Calculated properties

When SrB4O7 (Pmn21) is calculated with r²SCAN with spin–orbit coupling, the spin splitting ΔEVB is 0.00 meV and the spin-splitting energy ΔE (CB) is 0.00 meV.
We ran r²SCAN with spin–orbit coupling on C₁₇H₂₀N₂O (#1) and found that its spin splitting ΔEVB is 0.00 meV and its spin-splitting energy ΔE (CB) is 0.00 meV.
When C₄H₆BF₄LiO₂ (#19) is calculated with r²SCAN with spin–orbit coupling, the spin splitting ΔEVB is 1 meV and the spin-splitting energy ΔE (CB) is 1 meV.
We ran r²SCAN with spin–orbit coupling on Tl₂KRbTe₂ (#164) and found that its spin splitting ΔEVB is 0.00 meV, its valence-band spin-splitting constant is 0.00 eV Å, its spin-splitting energy ΔE (CB) is 0.00 meV and its spin-splitting parameter α of the conduction band is 0.00 eV Å.
When NaClF6 (C2/m) is calculated with r²SCAN with spin–orbit coupling, the spin splitting ΔEVB is 0.00 meV, the valence-band spin-splitting constant is 0.00 eV Å, the spin-splitting energy ΔE (CB) is 0.00 meV and the spin-splitting parameter α of the conduction band is 0.00 eV Å.
We ran r²SCAN with spin–orbit coupling on C16H12Cl3NO3 (P-1) and found that its spin splitting ΔEVB is 0.00 meV, its valence-band spin-splitting constant is 0.00 eV Å, its spin-splitting energy ΔE (CB) is 0.00 meV and its spin-splitting parameter α of the conduction band is 0.00 eV Å.
When CaSr₂BaSb₂O (#107) is calculated with r²SCAN with spin–orbit coupling, the spin splitting ΔEVB is 0.00 meV and the spin-splitting energy ΔE (CB) is 0.00 meV.
When Bi₂₄O₄₁As₂ (#16) is calculated with r²SCAN with spin–orbit coupling, the spin splitting ΔEVB is 0.00 meV, the spin-splitting energy ΔE (CB) is 100 meV and the spin-splitting parameter α of the conduction band is 0.55 eV Å.
We ran r²SCAN with spin–orbit coupling on NaSb(SO4)2 (C2/m) and found that its spin splitting ΔEVB is 0.00 meV, its valence-band spin-splitting constant is 0.00 eV Å, its spin-splitting energy ΔE (CB) is 0.00 meV and its spin-splitting parameter α of the conduction band is 0.00 eV Å.
We ran r²SCAN with spin–orbit coupling on Zr₄O₅N₂ (#1) and found that its spin splitting ΔEVB is 0.00 meV and its spin-splitting energy ΔE (CB) is 0.00 meV.
We ran r²SCAN with spin–orbit coupling on BaAuSF (Cmme) and found that its spin splitting ΔEVB is 0.00 meV, its valence-band spin-splitting constant is 0.00 eV Å, its spin-splitting energy ΔE (CB) is 0.00 meV and its spin-splitting parameter α of the conduction band is 0.00 eV Å.
We ran r²SCAN with spin–orbit coupling on AlIrZrMg (#216) and found that its spin splitting ΔEVB is 0.00 meV, its valence-band spin-splitting constant is 0.05 eV Å, its spin-splitting energy ΔE (CB) is 0.00 meV and its spin-splitting parameter α of the conduction band is 0.09 eV Å.
When Te2SO7 (Pmn21) is calculated with r²SCAN with spin–orbit coupling, the spin splitting ΔEVB is 1 meV and the spin-splitting energy ΔE (CB) is 0.00 meV.
When Hg₂Cs₂GeBr₄ (#139) is calculated with r²SCAN with spin–orbit coupling, the spin splitting ΔEVB is 0.00 meV, the valence-band spin-splitting constant is 0.00 eV Å, the spin-splitting energy ΔE (CB) is 0.00 meV and the spin-splitting parameter α of the conduction band is 0.00 eV Å.
When OsNbLiGe (#216) is calculated with r²SCAN with spin–orbit coupling, the spin splitting ΔEVB is 15 meV, the valence-band spin-splitting constant is 0.31 eV Å and the spin-splitting energy ΔE (CB) is 0.00 meV.
We ran r²SCAN with spin–orbit coupling on Ca₆N₃Br₂F (#164) and found that its spin splitting ΔEVB is 0.00 meV, its valence-band spin-splitting constant is 0.00 eV Å, its spin-splitting energy ΔE (CB) is 0.00 meV and its spin-splitting parameter α of the conduction band is 0.00 eV Å.
When PdSb₂S₄ (#14) is calculated with r²SCAN with spin–orbit coupling, the spin splitting ΔEVB is 0.00 meV, the valence-band spin-splitting constant is 0.00 eV Å, the spin-splitting energy ΔE (CB) is 0.00 meV and the spin-splitting parameter α of the conduction band is 0.00 eV Å.
We ran r²SCAN with spin–orbit coupling on NbTaLi₂O₄ (#187) and found that its spin splitting ΔEVB is 0.00 meV and its spin-splitting energy ΔE (CB) is 0.00 meV.
When Sr₆YAlB₆O₁₈ (#148) is calculated with r²SCAN with spin–orbit coupling, the spin splitting ΔEVB is 0.00 meV, the valence-band spin-splitting constant is 0.00 eV Å, the spin-splitting energy ΔE (CB) is 0.00 meV and the spin-splitting parameter α of the conduction band is 0.00 eV Å.
When InRbS₂ (#15) is calculated with r²SCAN with spin–orbit coupling, the spin splitting ΔEVB is 0.00 meV, the valence-band spin-splitting constant is 0.00 eV Å, the spin-splitting energy ΔE (CB) is 0.00 meV and the spin-splitting parameter α of the conduction band is 0.00 eV Å.
When C₆H₄F₃N (#19) is calculated with r²SCAN with spin–orbit coupling, the spin splitting ΔEVB is 0.00 meV and the spin-splitting energy ΔE (CB) is 0.00 meV.
When Cs3La2AcSe6 (C2/m) is calculated with r²SCAN with spin–orbit coupling, the spin splitting ΔEVB is 0.00 meV, the valence-band spin-splitting constant is 0.00 eV Å, the spin-splitting energy ΔE (CB) is 0.00 meV and the spin-splitting parameter α of the conduction band is 0.00 eV Å.
We ran r²SCAN with spin–orbit coupling on C₁₄H₁₄CuIN₂O₂ (#7) and found that its spin splitting ΔEVB is 0.00 meV, its valence-band spin-splitting constant is 0.12 eV Å and its spin-splitting energy ΔE (CB) is 0.00 meV.
When stannite InZn₂CuS₄ (#121) is calculated with r²SCAN with spin–orbit coupling, the spin splitting ΔEVB is 0.00 meV, the valence-band spin-splitting constant is 0.07 eV Å and the spin-splitting energy ΔE (CB) is 0.00 meV.